First-principles data

Zn3BeSe3Te (R3m, No. 160) / DFT (r2SCAN) / lowest optical phonon at the zone centre (negative if imaginary): 42.19 cm⁻¹ / mean electronic relative permittivity: 6.590 / long-wavelength refractive index (mean over directions): 2.567
RuNb2 (P-3m1, No. 164), at 8 GPa / PET-OMAD-S (machine-learned potential) / lowest optical phonon at the zone centre (negative if imaginary): 163.5 cm⁻¹